Computed values

PBE run on cubic potassium niobium oxide finished: modulus of rigidity = 114 GPa, Young's modulus E = 281 GPa
r2SCAN run on dinickel silicide (I4/mmm) finished: E_form = -0.4 eV atom⁻¹; vs experimental value: Ni2Si (Pnma): formation enthalpy -132 kJ/mol